amorphous In-Ga-Zn-O (In:Ga:Zn = 1:2:1), Zn atom (bonded to 4 O at 1.98 to 2.01 Å), melt-quench model no. 6, without defects by LAK on r2SCAN geometries (remark: such values missed their lab check; a learned potential made the glass) → ⁶⁷Zn quadrupole coupling C_Q (eQV_zz/h) 26.5 MHz
indium zinc oxide (amorphous, 1 In per 3 Zn), Zn atom (neighbours O at 1.95, 2.02 and 2.15 Å; H at 1.63 Å; nearest metal Zn at 3.09 Å; 1.63 Å from the defect) at two interstitial H from a split H2 (charge 0; as one H on metal and a hydroxyl; the metals nearest to either H are Zn at 1.6 Å, Zn at 1.7 Å, Zn at 2.5 Å, Zn at 2.5 Å and In at 2.7 Å) by r2SCAN (remark: such values missed their lab check; a learned potential made the glass; includes a lasting rearrangement of the glass) → ⁶⁷Zn quadrupole coupling C_Q (eQV_zz/h) 34.0 MHz, asymmetry η_Q of the quadrupole coupling tensor 0.36
indium zinc oxide (amorphous, 1 In per 5 Zn), Zn atom (bonded to 4 O; 2.52 Å from the defect) at interstitial H (charge +1; as a hydroxyl; nearest metals Zn at 2.2 Å, Zn at 2.3 Å, Zn at 2.4 Å, Zn at 2.5 Å and Zn at 2.6 Å) by HSE06 on r2SCAN geometries (remark: such values missed their lab check; a learned potential made the glass; the sign means little, as η is near 1) → ⁶⁷Zn quadrupole coupling C_Q (eQV_zz/h) -11.5 MHz
amorphous In-Ga-Zn oxide (In:Ga:Zn = 4:1:1), Zn atom (bonded to 4 O; 3.07 Å from the defect) at interstitial H (charge +1; as a hydroxyl; nearest metals Ga at 2.7 Å, Ga at 2.7 Å, In at 2.8 Å, In at 2.8 Å and In at 3.0 Å) by HSE06 on r2SCAN geometries (remark: such values missed their lab check; a learned potential made the glass) → ⁶⁷Zn quadrupole coupling C_Q (eQV_zz/h) 24.6 MHz
amorphous InGaZnO₄ (a-InGaZnO₄), Zn atom (bonded to 5 O; to 4 O without the defect; 3.71 Å from the defect) at an O vacancy with one H 2.3 Å away (charge -1; as H on metal; the missing O was bonded to 1 In and 2 Ga; the metals nearest to the vacant site are Ga at 1.5 Å, Zn at 1.6 Å, Zn at 2.3 Å, Ga at 2.5 Å and Ga at 3.0 Å) by r2SCAN (remark: such values missed their lab check; a learned potential made the glass; metals trap two of the electrons, and in HSE06 such forms are almost never as stable as charge +1) → ⁶⁷Zn quadrupole coupling C_Q (eQV_zz/h) 21.0 MHz, asymmetry η_Q of the quadrupole coupling tensor 0.87
gallium zinc oxide (amorphous, 1 Ga per 2 Zn), Zn atom (bonded to 4 O; 3.13 Å from the defect) at interstitial H (charge -1; as H on metal; nearest metals Zn at 1.7 Å, Ga at 1.7 Å, Zn at 2.7 Å, Zn at 3.0 Å and Zn at 3.1 Å) by LAK on r2SCAN geometries (remark: such values missed their lab check; a learned potential made the glass; usually not the lowest form at this charge) → ⁶⁷Zn quadrupole coupling C_Q (eQV_zz/h) -14.0 MHz
amorphous Ga-Zn oxide (Ga:Zn = 2:1), Zn atom (bonded to 4 O at 1.93 to 2.31 Å), defect-free, quenched sample 3 by LAK on r2SCAN geometries (remark: such values missed their lab check; a learned potential made the glass) → ⁶⁷Zn quadrupole coupling C_Q (eQV_zz/h) 34.6 MHz
amorphous In-Ga-Zn-O (In:Ga:Zn = 5:1:6), Zn atom (bonded to 4 O; 2.40 Å from the defect) at interstitial H (charge -1; as a hydroxyl; nearest metals Zn at 2.2 Å, Zn at 2.4 Å, In at 2.5 Å, Zn at 2.7 Å and In at 2.7 Å) by r2SCAN (remark: such values missed their lab check; a learned potential made the glass; it may ionize in a larger cell; metals trap two of the electrons, and in HSE06 such forms are almost never as stable as charge +1) → ⁶⁷Zn quadrupole coupling C_Q (eQV_zz/h) -9.3 MHz, asymmetry η_Q of the quadrupole coupling tensor 0.09
amorphous In-Zn oxide (In:Zn = 1:1), Zn atom (bonded to 3 O; to 4 O without the defect; 1.70 Å from the defect) at an O vacancy (charge 0; the missing O was bonded to 2 In and 2 Zn; nearest metals Zn at 1.7 Å, In at 1.8 Å, In at 2.1 Å, Zn at 2.3 Å and Zn at 3.0 Å) by LAK on r2SCAN geometries (remark: such values missed their lab check; a learned potential made the glass; the sign means little, as η is near 1) → ⁶⁷Zn quadrupole coupling C_Q (eQV_zz/h) 18.1 MHz
amorphous In-Ga-Zn-O (In:Ga:Zn = 2:3:1), Zn atom (bonded to 4 O; 2.87 Å from the defect) at interstitial H (charge -1; as H on metal; nearest metals Ga at 1.7 Å, In at 2.2 Å, Ga at 2.8 Å, Zn at 2.9 Å and In at 3.0 Å) by r2SCAN (remark: such values missed their lab check; a learned potential made the glass; usually not the lowest form at this charge; includes a lasting rearrangement of the glass) → ⁶⁷Zn quadrupole coupling C_Q (eQV_zz/h) 17.6 MHz, asymmetry η_Q of the quadrupole coupling tensor 0.34
indium zinc oxide (amorphous, 2 In per 1 Zn), Zn atom (bonded to 4 O; 3.61 Å from the defect) (the lower in coupling of 2 such) at an O vacancy (charge 0; the missing O was bonded to 1 In and 3 Zn; nearest metals Zn at 1.9 Å, In at 2.2 Å, Zn at 2.3 Å, Zn at 2.3 Å and In at 3.3 Å) by HSE06 on r2SCAN geometries (remark: such values missed their lab check; a learned potential made the glass; includes a lasting rearrangement of the glass; the sign means little, as η is near 1) → ⁶⁷Zn quadrupole coupling C_Q (eQV_zz/h) 10.4 MHz
gallium zinc oxide (amorphous, 1 Ga per 1 Zn), Zn atom (bonded to 4 O at 1.91 to 2.01 Å), melt-quench model no. 6, without defects by r2SCAN with semicore states (remark: such values missed their lab check; a learned potential made the glass) → ⁶⁷Zn quadrupole coupling C_Q (eQV_zz/h) 19.3 MHz